{"formula": "ZrTi2N3", "sg": "P-3m1, #164", "case": "neutral vacant zirconium site, calculated in a cell of 24 atoms", "xc": "LDA", "DOS near E_F (about ±0.4 eV) [states/eV per atom]": 0.356}
{"formula": "V2CP MAX phase", "sg": "P63/mmc", "xc": "revTPSS", "DOS near E_F (about ±0.4 eV) [states/eV per atom]": 0.443}
{"formula": "SnGe15", "sg": "Cm, #8", "case": "boron dopant on a germanium site (site 9 of 15), on 1 of 30 sublattice sites", "xc": "RPBE", "DOS near E_F (about ±0.4 eV) [states/eV per atom]": 0.098}
{"formula": "Ge9Sn", "sg": "R3m, #160", "case": "neutral vacant germanium site (site 4 of 9), calculated in a cell of 30 atoms", "xc": "r2SCAN", "DOS near E_F (about ±0.4 eV) [states/eV per atom]": 0.213}
{"formula": "Janus PtSSe", "sg": "P3m1, #156", "case": "neutral copper in an interstitial position, calculated in a cell of 27 atoms", "xc": "PBE+D3(BJ)", "DOS near E_F (about ±0.4 eV) [states/eV per atom]": 0.272}
{"formula": "Pd3AgCu2Sn2", "sg": "Pm, #6", "xc": "PBE", "DOS near E_F (about ±0.4 eV) [states/eV per atom]": 0.392}
{"formula": "CrFeS2", "sg": "P-3m1", "xc": "RPBE", "DOS near E_F (about ±0.4 eV) [states/eV per atom]": 0.733, "maximum local spin moment [μ_B]": 3.010}
{"formula": "Hf10CuSn7", "sg": "P-31m", "case": "neutral Sn-on-Hf antisite (14-fold site), 36-atom cell", "xc": "PBE", "DOS near E_F (about ±0.4 eV) [states/eV per atom]": 0.526}
{"formula": "TiSnSe4", "case": "nanosheet", "xc": "RPBE", "DOS near E_F (about ±0.4 eV) [states/eV per atom]": 0.268}
{"formula": "NbSn2S6", "sg": "P-3m1, #164", "case": "selenium dopant on a sulfur site (site 1 of 3), on 1 of 24 sublattice sites", "xc": "r2SCAN", "DOS near E_F (about ±0.4 eV) [states/eV per atom]": 0.249}
{"formula": "IrPt3Ge2Si2", "sg": "Pm, #6", "case": "arsenic dopant on a germanium site (next to 2 Ge, 1 Ir and 5 Pt), dopant: As, 25%", "xc": "PBE", "DOS near E_F (about ±0.4 eV) [states/eV per atom]": 0.305}
{"formula": "GeSi3C3Sn", "sg": "P3m1, #156", "case": "nitrogen dopant on a carbon site (next to 4 Si), dopant: N, 16.7%", "xc": "RPBE+D3", "DOS near E_F (about ±0.4 eV) [states/eV per atom]": 0.175}
{"formula": "Ta2AsP", "sg": "Imm2, #44", "case": "silicon dopant on a phosphorus site, biaxial ε_∥ = -1% on (001) ≡ {001}_tet, 20% Si", "xc": "LDA+SOC", "DOS near E_F (about ±0.4 eV) [states/eV per atom]": 0.278}
{"formula": "L12 Pt3Cd", "case": "lead dopant on a cadmium site, on 1 of 8 sublattice sites", "xc": "optB88-vdW", "DOS near E_F (about ±0.4 eV) [states/eV per atom]": 0.805}
{"formula": "AuGaTe2", "sg": "P3m1", "xc": "PBE", "DOS near E_F (about ±0.4 eV) [states/eV per atom]": 0.317}
{"formula": "ZrVTe8", "sg": "P422", "xc": "PBE", "DOS near E_F (about ±0.4 eV) [states/eV per atom]": 0.342, "spin polarization near E_F [%]": 10.95, "maximum local spin moment [μ_B]": 1.068}